Calculations on La substituting for Sr in SrPt3P [C2/m] (1 in 6) with MS-B86bl (remark: doubtful: the cells may differ in a second way, such as a distortion that only some of them made, so their differences needn't come from the stated change) yield a DOS within ~0.4 eV of E_F of 0.395 states/eV per atom.
Calculations on Ag substituting for Mg (site 1 of 2) in Mg3HfAu4 [P4/mmm] (1 in 12) with r²SCAN yield a DOS within ~0.4 eV of E_F of 0.438 states/eV per atom.
Calculations on a B_i (q = 0) center in LaFeSi2 [P21/m, No. 11] (32-site supercell) with HSE06 yield a DOS within ~0.4 eV of E_F of 0.312 states/eV per atom.
Calculations on a Ta_Sc center in ScZrGa4 [Imm2, No. 44] (dopant: Ta, 25%) with HSE06 yield a DOS within ~0.4 eV of E_F of 0.237 states/eV per atom.
Calculations on a Ga_Ge center (5-fold site) in LaCoGe3 [I4mm, No. 107] (substitution level 1/15) with r²SCAN yield a DOS within ~0.4 eV of E_F of 0.368 states/eV per atom.
Calculations on a neutral Ge-on-Si antisite (site 2 of 8) in Sn3Ge3Si8 [P1] (42-atom cell) with vdW-DF-cx yield a DOS within ~0.4 eV of E_F of 0.059 states/eV per atom.
Calculations on As substituting for Se in CeSeH [P63/mmc] (1 in 8) with GGA-PBEsol yield a DOS within ~0.4 eV of E_F of 2.234 states/eV per atom, a near-E_F spin polarization of 75.91 %, a net spin magnetization integrated over the cell of 6.876 μ_B and a largest local magnetic moment (spin contribution) of 0.757 μ_B.
Calculations on a Cu_Au center in Y3Ru2Au [P4/mmm, No. 123] (substitution level 1/4) with GGA-PBEsol yield a DOS within ~0.4 eV of E_F of 0.519 states/eV per atom.